oxygen-vacancy–nitrogen complex near the interface of an amorphous ZrO2 film on amorphous Al2O3, at a depth of 0.1 Å in amorphous Al2O3 from interface 1 / r2SCAN meta-GGA (remark: one site in one model; a metastable level in HSE06; the defect moves or rebonds away from this site; includes a wider rearrangement of the stack; its depth differs with its charge; the same calculation in HSE06 missed its lab check) / transition level above valence band of amorphous ZrO2 (+3/+2) 0.81 eV / transition level above valence band of amorphous ZrO2 (+2/+1) 0.93 eV